Simulation summary

crystal & space group & system & functional & magnetic moment per atom [μ_B/atom] \\
\hline
Ga2NbV2 & - & (001)-oriented slab, about 10 Å thick ({110} on the underlying tetragonal axes) & r2SCAN meta-GGA & 0.42 \\
(010)-oriented Co4NiPd surface & #38 & 7.6 Å film & r2SCAN meta-GGA & 1.45 \\
AgAuCr2Pd4 & #139 & - & DFT (PBEsol) & 0.83 \\
AlCoTiV & - & (110)-oriented slab, about 8 Å thick & DFT (PBEsol) & 0.63 \\